Calculated properties

HSE06 (partly with r2SCAN force constants) + T-matrix gives a copper substitutional on carbon in 3C-carborundum (neutral charge state, spin magnetic moment 3 μB) (remark: not checked against measurements; leaves out scattering by the defect's spin or reorientation; from a small supercell, whose images affect the defect strongly) a lowest-lying phonon scattering resonance frequency, phase-shift derived, sharp or broad of 4.0 THz.